Computed values

When BaPtV2O8 (space group P-3) is calculated with DFT-r2SCAN (remark: without LO-TO splitting), the top optical phonon is 948 cm⁻¹.